First-principles data

Calculations on Cr2OSBr2 in Pmmn (at 0.5 GPa) with PBEsol+DMFT yield a maximum dynamically screened moment of a d shell in the paramagnetic state of 3.085 Bohr magnetons and a maximum short-time (τ = 0) d-shell moment of 3.262 Bohr magnetons. With PBEsol+DMFT, we obtain for LaCrO4 in I41/a (on the lattice of LaMoO4) a maximum dynamically screened moment of a d shell in the paramagnetic state of 0.954 Bohr magnetons, a maximum short-time (τ = 0) d-shell moment of 1.807 Bohr magnetons and a mass enhancement m*/m of 2.141. Calculations on MoN₂Nb₃ in P3m1, No. 156 with PBEsol+DMFT yield a maximum dynamically screened moment of a d shell in the paramagnetic state of 0.139 Bohr magnetons, a maximum short-time (τ = 0) d-shell moment of 1.782 Bohr magnetons and a mass enhancement m*/m of 1.114. Calculations on CGeHfNb in P3̄m1, No. 164 with PBEsol+DMFT yield a maximum dynamically screened moment of a d shell in the paramagnetic state of 0.074 Bohr magnetons, a maximum short-time (τ = 0) d-shell moment of 1.692 Bohr magnetons and a mass enhancement m*/m of 1.035. Calculations on ZrTiMoO6 in Cm (on the lattice of HfZrMoO6) with PBEsol+DMFT yield a maximum dynamically screened moment of a d shell in the paramagnetic state of 1.756 Bohr magnetons and a maximum short-time (τ = 0) d-shell moment of 2.182 Bohr magnetons. With PBEsol+DMFT, we obtain for GeMoSe₃Te in Pm, No. 6 a maximum dynamically screened moment of a d shell in the paramagnetic state of 0.232 Bohr magnetons, a maximum short-time (τ = 0) d-shell moment of 1.802 Bohr magnetons and a mass enhancement m*/m of 1.116. Calculations on NbMoN2 in P-6m2 with PBEsol+DMFT yield a maximum dynamically screened moment of a d shell in the paramagnetic state of 0.078 Bohr magnetons, a maximum short-time (τ = 0) d-shell moment of 1.677 Bohr magnetons and a mass enhancement m*/m of 1.102. Calculations on Cr₃NPt in P4̄m2, No. 115 with PBEsol+DMFT yield a maximum dynamically screened moment of a d shell in the paramagnetic state of 0.894 Bohr magnetons, a maximum short-time (τ = 0) d-shell moment of 2.235 Bohr magnetons and a mass enhancement m*/m of 1.829. With PBEsol+DMFT, we obtain for Al₃Ga₂MnY₃ in P6̄2m, No. 189 (in the Y₃MnAl₃Si₂ lattice) a maximum dynamically screened moment of a d shell in the paramagnetic state of 2.878 Bohr magnetons and a maximum short-time (τ = 0) d-shell moment of 3.152 Bohr magnetons. Calculations on TaVSi2As2 in P4mm (+1.2% biaxial strain in the (110) plane) with PBEsol+DMFT yield a maximum dynamically screened moment of a d shell in the paramagnetic state of 0.144 Bohr magnetons, a maximum short-time (τ = 0) d-shell moment of 1.809 Bohr magnetons and a mass enhancement m*/m of 1.107. Calculations on Co₅W in Cmmm, No. 65 with PBEsol+DMFT yield a maximum dynamically screened moment of a d shell in the paramagnetic state of 0.471 Bohr magnetons, a maximum short-time (τ = 0) d-shell moment of 1.528 Bohr magnetons and a mass enhancement m*/m of 1.735. Calculations on ZrMn2Zn3 in P4/mmm (-2% biaxial strain in the (001) plane) with PBEsol+DMFT yield a maximum dynamically screened moment of a d shell in the paramagnetic state of 3.325 Bohr magnetons and a maximum short-time (τ = 0) d-shell moment of 3.489 Bohr magnetons. Calculations on NbNi2 in Fd-3m with PBEsol+DMFT yield a maximum dynamically screened moment of a d shell in the paramagnetic state of 0.300 Bohr magnetons, a maximum short-time (τ = 0) d-shell moment of 1.782 Bohr magnetons and a mass enhancement m*/m of 1.358. Calculations on Al₄Cr₃V in P4/mmm, No. 123 with PBEsol+DMFT yield a maximum dynamically screened moment of a d shell in the paramagnetic state of 2.850 Bohr magnetons and a maximum short-time (τ = 0) d-shell moment of 3.241 Bohr magnetons. With PBEsol+DMFT, we obtain for Fe7Si in I4/mmm a maximum dynamically screened moment of a d shell in the paramagnetic state of 2.200 Bohr magnetons and a maximum short-time (τ = 0) d-shell moment of 2.518 Bohr magnetons. With PBEsol+DMFT, we obtain for C₆H₂₃N₃NiO₇Se in P1̄, No. 2 (in the C₆H₂₃N₃NiO₇S lattice) a maximum dynamically screened moment of a d shell in the paramagnetic state of 1.855 Bohr magnetons and a maximum short-time (τ = 0) d-shell moment of 1.895 Bohr magnetons. Calculations on AlCo₂Sc₂ in Immm, No. 71 with PBEsol+DMFT yield a maximum dynamically screened moment of a d shell in the paramagnetic state of 0.152 Bohr magnetons, a maximum short-time (τ = 0) d-shell moment of 1.408 Bohr magnetons and a mass enhancement m*/m of 1.226. With PBEsol+DMFT, we obtain for LaRhGa4Si2 in P4/mmm a maximum dynamically screened moment of a d shell in the paramagnetic state of 0.000 Bohr magnetons, a maximum short-time (τ = 0) d-shell moment of 1.136 Bohr magnetons and a mass enhancement m*/m of 1.008. Calculations on Cl₆Cu₂Mo in R3̄, No. 148 (under biaxial strain of -0.75% in the (0001) plane) with PBEsol+DMFT (remark: doubtful: the run may have ended in a false, metastable or unconverged electronic or spin state) yield a maximum dynamically screened moment of a d shell in the paramagnetic state of 2.080 Bohr magnetons and a maximum short-time (τ = 0) d-shell moment of 2.540 Bohr magnetons. Calculations on Al₅NbPt₂ in I4/mmm, No. 139 with PBEsol+DMFT yield a maximum dynamically screened moment of a d shell in the paramagnetic state of 0.166 Bohr magnetons, a maximum short-time (τ = 0) d-shell moment of 1.723 Bohr magnetons and a mass enhancement m*/m of 1.065. With PBEsol+DMFT, we obtain for GaLi₂Rh in F4̄3m, No. 216 (under biaxial strain of +1.2% in the (001) plane) a maximum dynamically screened moment of a d shell in the paramagnetic state of 0.033 Bohr magnetons, a maximum short-time (τ = 0) d-shell moment of 1.089 Bohr magnetons and a mass enhancement m*/m of 1.057. Calculations on VPt in P4/nmm with PBEsol+DMFT yield a maximum dynamically screened moment of a d shell in the paramagnetic state of 0.259 Bohr magnetons, a maximum short-time (τ = 0) d-shell moment of 1.891 Bohr magnetons and a mass enhancement m*/m of 1.274. Calculations on CuIn₄O₇ in C2/m, No. 12 (in the Y₄CuO₇ lattice) with PBEsol+DMFT yield a maximum dynamically screened moment of a d shell in the paramagnetic state of 0.729 Bohr magnetons and a maximum short-time (τ = 0) d-shell moment of 0.908 Bohr magnetons. With PBEsol+DMFT, we obtain for S₂VZr in Pmma, No. 51 a maximum dynamically screened moment of a d shell in the paramagnetic state of 1.799 Bohr magnetons, a maximum short-time (τ = 0) d-shell moment of 2.482 Bohr magnetons and a mass enhancement m*/m of 3.208.